Calculated properties

Within RPA@r2SCAN, Mg2TeSe (P4/mmm) is found to have an energy of mixing from MgSe and MgTe in the Fm-3m structure of 59.48 meV/atom.